| Compound | Symmetry | Method | Remark | Formation energy [eV/atom] | measured |
|---|---|---|---|---|---|
| Hf2ZrSnS8 | C2/m | DFT (LDA) | doubtful: it includes the strain energy of another functional's geometry | -1.46 | - |
| orthorhombic disodium peroxide | Cmce, #64 | DFT-PBEsol | - | -1.07 | NaO (P-62m): formation enthalpy -1.34 eV/atom |
| tetragonal yttrium tetraboride | P4/mbm, #127 | TM | doubtful: it includes the strain energy of another functional's geometry | -0.64 | formation enthalpy -261.7 kJ/mol (UB4 type, 298 K, reaction calorimetry with Pt) |
| OII-hafnium dioxide | - | DFT-PBEsol | - | -3.60 | HfO2 (monoclinic, P21/c): formation enthalpy -1113 kJ/mol (298 K) |